Calculated properties

ωB97M-V//ωB97X-D3(BJ) predicts that the gas-phase dissociative electron attachment e⁻ + Se(OH) → Se⁻ + OH (remark: not checked against measurements) has an Eth (thermochemical, 0 K) of 0.83 eV.
B2GP-PLYP-D3(BJ)//ωB97X-D3(BJ) gives the gas-phase dissociative electron attachment e⁻ + LaCl3(NHMe2) → LaCl3⁻ + HNMe2 (remark: not checked against measurements) an Eth (thermochemical, 0 K) of 0.09 eV.
CCSD(T)//ωB97X-D3(BJ) predicts that dissociative electron capture by SiCl(NH2)2 in the gas phase giving SiCl(NH2) + NH2⁻ (remark: not checked against measurements) has an Eth (thermochemical, 0 K) of 1.75 eV.
ωB97M-V//ωB97X-D3(BJ) predicts that the gas-phase dissociative electron attachment e⁻ + SnCl4(PMe3) → SnCl3(PMe3) + Cl⁻ (remark: not checked against measurements) has an Eth (thermochemical, 0 K) of -0.20 eV.
CCSD(T)//ωB97X-D3(BJ) predicts that dissociative electron capture by gaseous MoO2I to give MoO2 + I⁻ (remark: not checked against measurements; some of this molecule's thresholds have a large triples correction) has an Eth (thermochemical, 0 K) of 0.30 eV.
r2SCAN-D4//ωB97X-D3(BJ) gives the gas-phase dissociative ionization e⁻ + BCl2(StBu) → BCl(StBu) + Cl⁺ + 2 e⁻ (remark: not checked against measurements) an Eth (thermochemical, 0 K) of 17.80 eV.
PBE0-D3(BJ)//ωB97X-D3(BJ) gives the gas-phase dissociative ionization e⁻ + GeMe3(NCO) → GeMe2(NCO)⁺ + CH3 + 2 e⁻ (remark: not checked against measurements) an Eth (thermochemical, 0 K) of 10.14 eV.
r2SCAN-D4//ωB97X-D3(BJ) predicts that the gas-phase dissociative ionization e⁻ + SiEt(NMe2) → SiEt + NMe2⁺ + 2 e⁻ (remark: not checked against measurements; a ground state's spin is unsure; the ion is taken intact, though it has a lower isomer) has an Eth (thermochemical, 0 K) of 12.37 eV.